First-principles data

Compound & Symmetry & measured & Functional & Energy of formation [eV/atom] \\
\hline
As$_2$GaIn & Pmn2$_1$ & - & r2SCAN+rVV10 & -0.39 \\
CdCu$_4$Zr & F-43m & - & r²SCAN & -0.17 \\
Ir$_2$Pt & P-3m1 & - & r²SCAN & 0.02 \\
AlInSe$_2$ & Pnma & - & r2SCAN+rVV10 & -0.76 \\
manganese mononitride & P6$_3$/mmc & - & r²SCAN & -0.58 \\
B$_4$Hf$_3$Tl$_2$ & P-6m2 & - & r²SCAN & -0.66 \\
Sr4MgZnPt6F36 & P1 & - & r2SCAN0 & -2.54 \\
tritin tetroxide & P2$_1$/c & - & HSE06 & -1.43 \\
F$_4$InO$_2$V & P2/c & - & r2SCAN+rVV10 & -2.71 \\
Bi$_2$Pd & Pa-3 & - & r2SCAN+rVV10 & -0.19 \\
O$_3$SeSi$_2$ & Ima2 & - & r²SCAN & -2.34 \\
BiCoO$_4$ & P2/c & - & r2SCAN+U & -1.02 \\
manganese niobate & P2$_1$/c & - & r²SCAN & -2.69 \\
AsInTe$_2$Zr$_2$ & P-3m1 & - & r2SCAN+rVV10 & -0.96 \\
BaMoS4 & I41/a & - & vdW-DF3-opt2 & -1.06 \\
zinc oxide & I-43d & ZnO (zincite, P63mc): formation enthalpy = -348.28 kJ/mol (298 K) & HSE06 & -1.39 \\
Ge$_3$N$_8$Sn$_3$ & R-3m & - & r²SCAN & 0.07 \\
Ac$_3$CdNaO$_6$ & R-3c & - & r²SCAN & -2.85 \\
half-Heusler AuPbSc & - & - & r2SCANh & -0.69 \\
germanium disulfide & I-4 & GeS2 (phase not stated): formation enthalpy = -125.4 kJ/mol (298 K) & r2SCAN+rVV10 & -0.35 \\
Ta2GaN & P63/mmc & - & r²SCAN & -0.71 \\
CaNi$_4$Sr$_2$ & R-3m & - & r2SCAN+rVV10 & 0.00 \\
CNV$_6$ & C2/c & - & r²SCAN & -0.58 \\
strontium orthostannate & Cmce & - & r2SCANh & -2.64 \\